Computed values

Within HSEsol, O8 Sn3 Ti1 (P3m1) is found to have a calculated band gap of 4.13 eV.
Within GGA-PBE, NbTaV2O8 (Pm) is found to have a volume of 11.3 Å³ per atom.
The (11-20) surface of GeSnSSe (R3m) (8.0 Å film) was studied in PET-OMat-S (machine-learned potential), where its surface energy equals 0.16 J/m².
Cd1 Mg3 O6 Zn2 (P3m1) was studied in MACE-MPA-0 (machine-learned potential), where its volume equals 10.5 Å³ per atom.